When Sr6UO8 (Fm-3m) is calculated with r2SCAN+U, the convex hull distance ΔE_hull is 42 meV per atom and the density is 5.43 g/cm³.